Simulation summary

Crystal & System & Method & Remark & Thermodynamically stable charge state for all Fermi levels in the gap of amorphous InGa$_3$Zn$_2$O$_8$ [e] \\
\hline
Hf-site Ga near the a-HfO$_2$/a-InGa$_3$Zn$_2$O$_8$ interface & d = 2.6 Å from interface 2 into a-HfO$_2$, local coordination 6 × O & HSE06 hybrid DFT & one site in one model; shallow levels aren't counted & -1 \\